Compound; Space group; Case; Method; Remark; Result
CoNiSi4; R-3m; neutral Si_Ni, 24-atom supercell, referenced to the pure elements; WC; doubtful: it includes the strain energy of another functional's geometry; E_form 3.17 eV
FeSb2; -; (010) film, about 10 Å thick; revPBE; -; "mean density of states in a window of roughly ±0.2 eV centred on E_F 0.760 states/eV per atom; spin polarization near E_F -36.31 %; largest single-site spin moment (m_max) 2.213 μ_B"
HfN (hafnium nitride); P63/mmc; (10-10) facet, 13.6 Å thick film; DFT-PBE; -; surface energy per unit area 2.04 J m⁻²
Sn3ZnO4; Pmm2; -; PBE+D3(BJ); -; incompressibility 31 GPa